compound & symmetry & method & plasma frequency ωp [eV] & rms electron group velocity at EF [×10⁵ m/s] & ρλ [×10⁻¹⁶ Ω m²] & minimum plasma frequency [eV] & max. plasma freq. [eV] & resistivity × MFP along the best axis [×10⁻¹⁶ Ω m²] \\
\hline
ScHf2P3 & Pnma & r2SCAN & 5.24 & 7.43 & 14.1 & 4.73 & 5.80 & 11.6 \\
Fe6PdPt5 & Immm & r2SCAN & 6.08 & 5.59 & 9.28 & 5.86 & 6.25 & 8.35 \\